InTe [R3m, rhombohedral], under biaxial strain of -4.5% in the (0001) plane by r2SCAN+D3(BJ) → length of lattice vector a 4.123 Å, unit-cell edge length c 27.59 Å, density 5.946 g/cm3, mean nearest-neighbour (NN) spacing 2.787 Å, shortest Te–X distance (X in the first shell) 2.804 Å, maximum first-shell Te–neighbour separation r_max 2.805 Å; vs measured: unstrained InTe (tetragonal, I4/mcm): density 6.29 g/cm³
rhombohedral perovskite LaGaO₃ by r²SCAN → length of lattice vector a 5.539 Å, unit-cell edge length c 13.36 Å, density 7.204 g/cm3, mean nearest-neighbour (NN) spacing 2.068 Å, shortest O–X distance (X in the first shell) 1.979 Å, maximum first-shell O–neighbour separation r_max 1.979 Å; vs measured: a = 5.579, c = 13.54 Å (high-temperature, LaAlO3 type, high-temperature phase, hexagonal axes); LaGaO3 (perovskite, Pnma): density 7.208 g/cm³ (from unit-cell volume)
Zn₅S₂SeTe₂ [R3m, rhombohedral], +1% [1-100] uniaxial strain by HSE → length of lattice vector a 4.111 Å, unit-cell edge length c 49.96 Å, density 4.975 g/cm3, mean nearest-neighbour (NN) spacing 2.455 Å, shortest Te–X distance (X in the first shell) 2.583 Å, maximum first-shell Te–neighbour separation r_max 2.658 Å
FrRbAg₂Te₂ [P-3m1, trigonal] by HSE → length of lattice vector a 4.849 Å, unit-cell edge length c 11.00 Å, density 5.781 g/cm3, mean nearest-neighbour (NN) spacing 3.174 Å, shortest Rb–X distance (X in the first shell) 3.817 Å, maximum first-shell Rb–neighbour separation r_max 3.822 Å
F [Cmce, orthorhombic], under 2 GPa by HSE06+D3 → length of lattice vector a 4.859 Å, unit-cell edge length c 6.482 Å, density 2.416 g/cm3, mean nearest-neighbour (NN) spacing 1.388 Å, shortest F–X distance (X in the first shell) 1.388 Å, maximum first-shell F–neighbour separation r_max 1.388 Å; vs measured: F2 (solid) at ambient pressure: density 1.9 g/cm³
Al₅PSb₄ [I-4, tetragonal], under biaxial strain of +2.4% in the (001) plane by r²SCAN → length of lattice vector a 9.763 Å, unit-cell edge length c 5.895 Å, density 3.859 g/cm3, mean nearest-neighbour (NN) spacing 2.553 Å, shortest Al–X distance (X in the first shell) 2.426 Å, maximum first-shell Al–neighbour separation r_max 2.703 Å
Co₄AlIn₂Ge [Pmmm, orthorhombic], under biaxial strain of +1.5% in the (001) plane by r²SCAN → length of lattice vector a 3.047 Å, lattice parameter b 4.287 Å, unit-cell edge length c 8.371 Å, density 8.581 g/cm3, mean nearest-neighbour (NN) spacing 2.544 Å, shortest Co–X distance (X in the first shell) 2.476 Å
CsAgHgSe₂ [I-4m2, tetragonal] by HSE → length of lattice vector a 4.470 Å, unit-cell edge length c 14.94 Å, density 6.667 g/cm3, mean nearest-neighbour (NN) spacing 2.971 Å, average distance between Hg and its 8 nearest neighbours 2.962 Å
GaAlAs2 [P3m1], +1.5% biaxial strain in the (0001) plane by r²SCAN → length of lattice vector a 4.060 Å, unit-cell edge length c 6.552 Å, density 4.378 g/cm3, mean nearest-neighbour (NN) spacing 2.470 Å, shortest Al–X distance (X in the first shell) 2.472 Å, maximum first-shell Al–neighbour separation r_max 2.474 Å
Hg₃NI₃ [Pm, monoclinic] by HSE → length of lattice vector a 7.297 Å, lattice parameter b 4.150 Å, unit-cell edge length c 7.390 Å, density 7.399 g/cm3, mean nearest-neighbour (NN) spacing 2.454 Å, β (conventional cell) 92.02 °
chalcopyrite ZnGeN₂ by r²SCAN → length of lattice vector a 4.557 Å, unit-cell edge length c 8.755 Å, density 6.065 g/cm3, mean nearest-neighbour (NN) spacing 1.908 Å, shortest N–X distance (X in the first shell) 1.866 Å, maximum first-shell N–neighbour separation r_max 2.037 Å
BaPt₃Ag₂ [P6/mmm, hexagonal] by r²SCAN → length of lattice vector a 5.572 Å, unit-cell edge length c 4.509 Å, density 12.85 g/cm3, mean nearest-neighbour (NN) spacing 2.844 Å
LiAuH₂ [R-3m, rhombohedral] by HSE → length of lattice vector a 3.235 Å, unit-cell edge length c 14.34 Å, density 7.891 g/cm3, mean nearest-neighbour (NN) spacing 1.738 Å, average nearest-neighbor distance for hydrogen atoms 1.647 Å
PbCd₃TeSSe₂ [Cm, monoclinic] by r²SCAN → length of lattice vector a 8.562 Å, lattice parameter b 9.026 Å, unit-cell edge length c 6.390 Å, density 5.839 g/cm3, mean nearest-neighbour (NN) spacing 2.665 Å, β (conventional cell) 96.86 °
MgO [Fm-3m], +0.75% uniaxial strain along [111] by r²SCAN → length of lattice vector a 4.202 Å, density 3.607 g/cm3, mean nearest-neighbour (NN) spacing 2.101 Å, shortest Mg–X distance (X in the first shell) 2.101 Å, maximum first-shell Mg–neighbour separation r_max 2.101 Å, mean transverse normal strain -0.105 %; vs measured: unstrained MgO (periclase, Fm-3m): density 3.5 g/cm³; unstrained MgO (rock salt, Fm-3m): a = 4.203 Å (298 K)
Ti2Rh4SiGe [Cmmm], +1.5% biaxial strain in the (001) plane by GGA-PBEsol → length of lattice vector a 5.629 Å, lattice parameter b 7.197 Å, unit-cell edge length c 5.504 Å, density 9.056 g/cm3, mean nearest-neighbour (NN) spacing 2.663 Å, shortest Si–X distance (X in the first shell) 2.659 Å